First-principles data

Formula; Space group; Case; Theory; Remark; Result; experimental value
titanium monosilicide; Cmmm, No. 65; (001)-plane biaxial strain: +1.5%; DFT-PBE; -; "lattice constant a 3.709 Å; lattice constant b 4.251 Å; lattice constant c 3.766 Å; density 4.248 g/cm³; mean distance to the nearest neighbour 2.643 Å; shortest distance from Si to its first shell of neighbours 2.643 Å"; unstrained TiSi (orthorhombic, Pnma): density = 4.24 g/cm³
Cu12AlZnBi2; P-6m2; -2.4% uniaxial strain along [11-20]; PET-MAD-S 1.6 (machine-learned potential); -; "energy relative to the unstrained cell 1.951 meV/atom; uniaxial stress, positive in tension -1.991 GPa"; -
Pt₆Si₂Ti; P-6, No. 174; (0001) in-plane biaxial strain of -3%, no out-of-plane cell relaxation; rSCAN; -; calculated band gap 0.00 eV; -
GeSi₇; P-43m, No. 215; (001)-plane biaxial strain: -0.75%; PET-OMat-S (machine-learned potential); -; volume 20.6 Å³ per atom; -
CdCu₂; I4/mmm, No. 139; -; PW91; doubtful; mean Fermi velocity 11.20 10⁵ m/s; -
Li3Bi; P63/mmc; -; PET-MAD-S 1.6 (machine-learned potential); -; energy of formation -0.53 eV per atom; Li3Bi (Fm-3m): formation enthalpy = -232.3 kJ/mol, or -0.6019 eV/atom
CdTe₂Zn; R3m, No. 160; (0001) in-plane biaxial strain of -3.6%, no out-of-plane cell relaxation; HSE06@PBE; -; calculated band gap 1.50 eV; -
W3MoSe8; Imm2; -3% uniaxial strain along [001]; rVV10; -; "longest distance from W to its first shell of neighbours 2.575 Å; mean transverse strain 0.639 %"; -
S₃SeSn₂; -; 2D sheet; DFT-r2SCAN; doubtful; electron affinity 5.14 eV; -
Ag₂InMg; Fm-3m, No. 225; uniaxial [111] strain of -4.5%; DFT-PBE; -; "lattice constant a 6.711 Å; density 7.813 g/cm³; mean distance to the nearest neighbour 2.791 Å; shortest distance from Ag to its first shell of neighbours 2.783 Å; longest distance from Ag to its first shell of neighbours 2.946 Å; mean transverse strain 0.911 %"; -
AuCu₂; I4/mmm, No. 139; +1% strain along the [110] axis, no transverse cell relaxation; DFT-PBE; -; "density of states within about 0.2 eV of the Fermi level 0.305 states/eV per atom; mean Fermi velocity 10.39 10⁵ m/s; energy relative to the unstrained cell 0.870 meV/atom; uniaxial stress, positive in tension 1.871 GPa"; -
1T-chromium diselenide; -; -; DFT (LDA); -; net moment 0.72 μB per atom; -